Simulation summary

GLLB-SC gives ordered Sn$_{1.5}$Ge$_{1.5}$N$_{4}$ in R3 an average electron effective mass of 0.15 m_0. PBE+D3 predicts that Zn2STe in R3m (remark: doubtful: the gap is so narrow that the bands may be inverted) has a harmonic mean of the directional hole effective masses of 0.187 m_0.